pristine (100) facet of Cu, ordered monolayer of the carboxylic acid C11H5F17O2 (R-COOH → RCOO* + ½ H2, R = 1H,1H,2H,2H-perfluorodecyl), 2.63 molecules per nm², 1 per cell by rev-vdW-DF2 (remark: this kind of calculation missed its lab check; such changes were mostly too negative) => change in work function after coating (Δφ) 0.48 eV